hydroxylated monoclinic HfO2(-111), with 2.3 terminal OH and 2.3 bridging OH per nm², N atom (in C8H20N2OTa; bonded to C and Ta, and to Hf of the surface) of the adsorbed product of the step O-Ta(NtBu)(NEt2)2* + H2O → O-Ta(NtBu)(NEt2)(OH)* + HNEt2 (earlier: Ta(NtBu)(NEt2)3 binds at O-H and loses NEt2 as HNEt2), coverage 0.76 per nm² / r²SCAN+rVV10 (remark: the product may have lower forms) / N-C bond distance: 1.49 Å / N-Ta bond distance: 1.92 Å / N–Hf(surf) bond length: 2.23 Å / vertical offset Δz from the highest non-H atom of the pre-adsorption surface: 0.6 Å